According to r²SCAN, the recoil ejection of F from the surface of fluorinated monoclinic HfO2(001), with 7.6 bridging F per nm² (kick along the outward normal to the F atom, which has 2 F-Hf bonds to the surface and is outermost, 1.06 nm² cell at 0 K) has a mean length of its F-Hf bonds to the surface (before the kick) of 2.10 Å, a net atomic charge from Bader analysis of the F atom about to be kicked of -0.73 e and a mean Bader charge ⟨q_Hf⟩ of its bonding partners before the recoil of 2.65 e.